Simulation summary

Formula	Symmetry	System	Theory	Result
tetragonal Pd4Ag3Al	I4/mmm	-	BLYP	DOS near E_F (about ±0.2 eV) 0.225 states/eV per atom
tetragonal Ti2Fe3Al	P4/mmm	+1% uniaxial strain along [001]	PET-OMat-S (machine-learned potential)	strain energy per atom 1.149 meV per atom; σ (uniaxial, tension positive) 2.842 GPa
cubic Ir7Pb	Fm-3m	-	r2SCAN+rVV10	computed E_gap 0.0 eV
orthorhombic Sc6CrIr5	Immm	-	PET-OMat-S (machine-learned potential)	lowest ω_opt(Γ) (< 0 if imaginary) 85.34 cm^-1